According to DFT (LDA), Sc4AsTe3 (Cmmm) has a ΔE_f of -1.3 eV/atom.
At the hybrid DFT (HSE06) level, InAlAsSb (Pmmn, #59) (remark: doubtful: it includes the strain energy of another functional's geometry) shows a ΔE_f of 0.0 eV/atom.
At the MACE-MPA-0 (machine-learned potential) level, ZrNiSi (P-62m, #189) shows a ΔE_f of -0.8 eV/atom.
At the MACE-MPA-0 (machine-learned potential) level, TaNb2W3 (P4/mmm, #123) shows a ΔE_f of -0.1 eV/atom.
According to RPA@r2SCAN, molybdenum nickel boride (Mo2NiB2) (Immm, #71) has a ΔE_f of -0.5 eV/atom.
At the r2SCAN+SOC level, FrRb2I2Br (Cm, #8) (remark: doubtful: it includes the strain energy of another functional's geometry) shows a ΔE_f of -1.9 eV/atom.
At the hybrid DFT (HSE06) level, Sb3As (R-3m, #166) shows a ΔE_f of 0.0 eV/atom.
According to WC, Ga2STe2 (Imm2, #44) has a ΔE_f of -0.4 eV/atom.
At the hybrid DFT (HSE06) level, Ba2BiNbO6 (C2/m, #12) shows a ΔE_f of -2.5 eV/atom.
According to DFT (r2SCAN), Ca2La4Pb2ON (I4/mmm, #139) has a ΔE_f of -1.4 eV/atom.
According to DFT-PBEsol, Mg2OS (Cm, #8) has a ΔE_f of -2.0 eV/atom.
According to r2SCAN-L, ScSi2 (P6/mmm) has a ΔE_f of -0.3 eV/atom.